Simulation summary

P63/mmc Tm(10-10) on F-43m GaAs(110) by r2SCAN+rVV10 => shortest distance across the interface 2.67 Å, interface dipole -0.975 eV
Pbam Ti9Se2(010) on Pnma BaBr2(100) by r2SCAN+rVV10 => shortest distance across the interface 2.65 Å, interface dipole 0.421 eV
RbTmS2(0001)/AgAlSe2(101) heterostructure by r2SCAN+rVV10 with HSE06 band edges (remark: 4f levels left out) => ΔEv (RbTmS2 relative to AgAlSe2) 1.96 eV, ΔEc (RbTmS2 relative to AgAlSe2) 2.83 eV
Pm-3m LaMg(110) on R-3m CuInO2(11-20) by r2SCAN+rVV10 => shortest distance across the interface 2.17 Å, interface dipole -0.165 eV
CuZn(110)/Ta-terminated Ta2N(0001) by r2SCAN+rVV10 => separation work 4.25 J/m^2, interfacial work of adhesion (bounded above by 2γ of the metal) 3.23 J/m^2, Young's contact angle 0 degrees, interfacial distance 2.14 Å
WTeSe/PtSe2 heterobilayer by r2SCAN+rVV10 => interlayer binding energy 16.2 meV/Å², interlayer distance 3.47 Å, interface dipole -0.0631 eV
TiN(100)/Sm2O2Te(103) junction by r2SCAN+rVV10 => shortest distance across the interface 2.05 Å, interface dipole -0.192 eV
HfSe3(001)/SrWO4(001) heterostructure by r2SCAN+rVV10 with HSE06 band edges => ΔEv (HfSe3 relative to SrWO4) 2.58 eV, ΔEc (HfSe3 relative to SrWO4) -2.54 eV
IrGe4(0001)/CsS(010) junction by r2SCAN+rVV10 => shortest distance across the interface 2.31 Å
Ga3Lu5(11-22) (P63/mcm) by DFT-r2SCAN => surface formation energy 1.18 J/m^2
Au(111)/BiO2(111) junction, coincidence cell 2 by r2SCAN+rVV10 (remark: this method failed a lab check: work of separation) => ideal work of separation (W_sep) 1.23 J/m^2
BaMoO3(111)/Ba5Nb4O15(0001) junction by r2SCAN+rVV10 (remark: this method failed a lab check: work of separation) => ideal work of separation (W_sep) 3.22 J/m^2
F-43m InSb(100) on P3121 Te(10-10) by r2SCAN+rVV10 with HSE06 band edges => ΔEv (InSb relative to Te) 0.347 eV, ΔEc (InSb relative to Te) 0.0243 eV
P63/m Nb3Se4(10-10) on P-3m1 PdTe2(0001) by r2SCAN+rVV10 => ideal work of separation (W_sep) 1.07 J/m^2, shortest distance across the interface 2.87 Å, ΔΦ (Nb3Se4 relative to PdTe2) -1.21 eV
Mg(0001)/Ru2Si(100) junction by r2SCAN+rVV10 => ideal work of separation (W_sep) 3.35 J/m^2, shortest distance across the interface 2.61 Å, ΔΦ (Mg relative to Ru2Si) -0.620 eV
RbBr(100)/BaS3(001) heterostructure by r2SCAN+rVV10 with HSE06 band edges => ΔEv (RbBr relative to BaS3) -0.197 eV, ΔEc (RbBr relative to BaS3) 2.71 eV